Within r2SCAN, monoclinic cobalt monogermanide is found to have a ρph(300 K) along the best-conducting direction (r2SCAN, SOC-corrected where applicable) of 6.31 μΩ cm.
Within r2SCAN, fluorite-type cobalt disilicide (Fm-3m) (spin-orbit: if heavy) is found to have a ρph(300 K) along the best-conducting direction (r2SCAN, SOC-corrected where applicable) of 9.01 μΩ cm, a resistivity anisotropy ρ_max/ρ_min (r2SCAN, with any spin-orbit correction) of 1.00, a Ziman resistivity ρe-ph at T = 77 K (r²SCAN plus SOC correction, if any) of 0.74 μΩ cm, a (1/ρ)(dρ/dT) of the phonon-limited resistivity at 300 K in r2SCAN with any SOC correction of 0.419 % per K, a Drude relaxation time at 300 K (r2SCAN, with any spin-orbit correction) of 12.6 fs and a bare plasma frequency from the r2SCAN functional, after any correction for spin-orbit effects of 6.55 eV.
RhZr2 (I4/mmm) (spin-orbit: if heavy) was studied in r2SCAN, where its ρph(300 K) along the best-conducting direction (r2SCAN, SOC-corrected where applicable) equals 29.11 μΩ cm, its resistivity anisotropy ρ_max/ρ_min (r2SCAN, with any spin-orbit correction) equals 1.50, its Ziman resistivity ρe-ph at T = 77 K (r²SCAN plus SOC correction, if any) equals 5.85 μΩ cm, its (1/ρ)(dρ/dT) of the phonon-limited resistivity at 300 K in r2SCAN with any SOC correction equals 0.353 % per K, its Drude relaxation time at 300 K (r2SCAN, with any spin-orbit correction) equals 9.0 fs and its bare plasma frequency from the r2SCAN functional, after any correction for spin-orbit effects equals 4.08 eV.
Within r2SCAN, LiN4Ti3 (Pm-3m) (spin-orbit: if heavy) is found to have a ρph(300 K) along the best-conducting direction (r2SCAN, SOC-corrected where applicable) of 23.76 μΩ cm, a resistivity anisotropy ρ_max/ρ_min (r2SCAN, with any spin-orbit correction) of 1.00, a Ziman resistivity ρe-ph at T = 77 K (r²SCAN plus SOC correction, if any) of 1.33 μΩ cm, a temperature coefficient of resistivity (TCR) due to electron-phonon scattering at 300 K of 0.491 % per K, a Drude relaxation time at 300 K (r2SCAN, with any spin-orbit correction) of 9.0 fs and a bare plasma frequency from the r2SCAN functional, after any correction for spin-orbit effects of 4.79 eV.
Be2LiPd (Fm-3m) (spin-orbit: if heavy) was studied in r2SCAN, where its ρph(300 K) along the best-conducting direction (r2SCAN, SOC-corrected where applicable) equals 10.76 μΩ cm, its resistivity anisotropy ρ_max/ρ_min (r2SCAN, with any spin-orbit correction) equals 1.00, its Ziman resistivity ρe-ph at T = 77 K (r²SCAN plus SOC correction, if any) equals 1.52 μΩ cm, its temperature coefficient of resistivity (TCR) due to electron-phonon scattering at 300 K equals 0.393 % per K, its Drude relaxation time at 300 K (r2SCAN, with any spin-orbit correction) equals 5.9 fs and its bare plasma frequency from the r2SCAN functional, after any correction for spin-orbit effects equals 8.79 eV.